HSE06 run on rhombohedral Cu5Ge (R32) finished: calculated electronic band gap = 0.00 eV
HSE03 run on trigonal ordered HgSe0.8Te0.2 (P3m1), -1.5% uniaxial strain along [0001] finished: calculated electronic band gap = 0.00 eV
LDA run on monoclinic CdCl4Ge (C2/m), on the lattice of CdGeBr4 finished: calculated electronic band gap = 2.83 eV
HISS run on orthorhombic C2Cl3N (Cmc21), at 3 GPa finished: calculated electronic band gap = 6.49 eV